{"compound": "tetragonal CaRuSi2", "space_group": "P4/mmm", "method": "HSE12+SOC", "remark": "without LO-TO splitting", "ω_max(Γ) [cm-1]": 418}
{"compound": "tetragonal ordered MgS0.2Te0.8", "space_group": "I-4", "method": "SG4", "remark": "without LO-TO splitting", "ω_max(Γ) [cm-1]": 313}
{"compound": "tetragonal Hf2RhAu3", "space_group": "P4mm", "system": "-0.5% uniaxial strain along [110]", "method": "GGA-PBEsol", "remark": "without LO-TO splitting", "ω_max(Γ) [cm-1]": 170}
{"compound": "orthorhombic ordered In0.25Ga0.75Sb0.75As0.25", "space_group": "Pmm2", "system": "+0.75% uniaxial strain along [100]", "method": "MACE-MPA-0 (machine-learned potential)", "average volume per atom [Å³/atom]": 29.8}